DFT results

Task: estimate the LDA result for a sheet of tungsten disulphide (parallel-stacked bilayer, S on top of W) (remark: doubtful).
Answer: IP 5.53 eV

Q: What does HSE06+D3(BJ) give for a sheet of tin(IV) sulfide (untwisted bilayer, S over a subsurface S site of the other layer)?
A: The IP is 7.31 eV.

Q: What does HSE06 give for a sheet of indium(II) sulfide (bilayer, 180° twist, S on top of In)?
A: The IP is 6.61 eV.